First-principles data

hexagonal GaN, Se substitutional on N (SeN), in the q = +1 charge state
functional: DFT-PBEsol
on-site spring constant k<sub>min</sub> of selenium in the most compliant direction: 16.6 eV/Å²
on-site force constant of Se along the intermediate principal axis: 16.6 eV/Å²
largest eigenvalue of the on-site force-constant matrix of Se: 17.1 eV/Å²